Simulation summary

GeBiGaTe$_4$ (C2/m), two-dimensional crystal, 1-layer slab | HSE | work function: 5.14 eV
AgSO$_4$(100) surface (I$\bar{4}$), 11.7-Å-thick slab | r²SCAN | work function: 7.52 eV
Ta$_2$AgAl$_3$(10$\bar{1}$0) surface (P6$_3$/mmc), 13.4-Å-thick slab | SOGGA | work function: 4.26 eV
CrCuAl(110) surface (P4/nmm), 8.3-Å-thick slab | r2SCAN+rVV10 | work function: 4.98 eV
YZn$_3$(001) surface (Pnma), 14.9-Å-thick slab | DFT-LDA | work function: 3.46 eV
Sc$_6$SiS$_5$(010) surface (C2/m), 11.0-Å-thick slab | HSE | work function: 2.86 eV
Fe3B4 (Immm), (010) surface, 4.4 Å film | GAM | work function: 5.03 eV
Sc$_6$GeSe$_2$S$_3$(010) surface (C2/m), 5.6-Å-thick slab | DFT-LDA | work function: 3.37 eV
Fe$_2$Pd$_8$Au, (001) surface slab, thickness ≈ 12 Å, indices referred to the ordered cell, Ni substituted for the outermost Pd | HSE (remark: doubtful: the cells may be in different spin or electronic states, so their differences needn't come from the stated change) | work function: 4.32 eV
SrPtAl2 (R-3m), (11-20) surface, 6.5 Å film | GGA-PBEsol | work function: 3.72 eV
FePt$_3$Ga(100) surface (C2/c), 8.7-Å-thick slab | HSE | work function: 4.95 eV
CaScB$_4$(11$\bar{2}$0) surface (P6/mmm), 6.3-Å-thick slab | DFT-LDA | work function: 3.19 eV
ZrCu$_2$Zn(110) surface (Fm$\bar{3}$m), 8.7-Å-thick slab | WC | work function: 3.61 eV
Ta$_4$Ga$_2$N(100) surface (Pbam), 3.6-Å-thick slab | r²SCAN | work function: 4.25 eV
Zr$_6$SnBi$_2$(10$\bar{1}$0) surface (P$\bar{6}$2m), 6.7-Å-thick slab | SOGGA | work function: 3.69 eV
TaNi$_2$S$_3$ (P2$_1$/m), two-dimensional crystal, 1-layer slab | MS-PBEl | work function: 5.28 eV
RuB, (10$\bar{1}$0) surface slab, approx. thickness 12 Å, Ga instead of the outermost B | WC | work function: 4.01 eV
MgFe$_2$(10$\bar{1}$0) surface (P6$_3$/mmc), 4.1-Å-thick slab | GGA-PBEsol | work function: 3.85 eV
MoCoNi$_2$Si$_5$(100) surface (Imm2), 5.7-Å-thick slab | GGA-PBEsol | work function: 4.74 eV
Au4Ag3In2, (001) film, about 8 Å thick (on the ordered crystal's own axes), with Ni for the outermost Ag | SG4 | work function: 4.26 eV
Sr2CuFeO3S (P4/nmm), (100) surface, 9.6 Å film | GGA-PBEsol | work function: 3.37 eV
BaSr$_2$Zn(110) surface (P4mm), 11.4-Å-thick slab | GGA-PBEsol | work function: 2.62 eV
TiPdGe(11$\bar{2}$0) surface (P6$_3$mc), 4.2-Å-thick slab | GGA-PBEsol | work function: 4.58 eV
MgPtIn, (100) film, about 14 Å thick, with Sn for the outermost In | r²SCAN | work function: 4.10 eV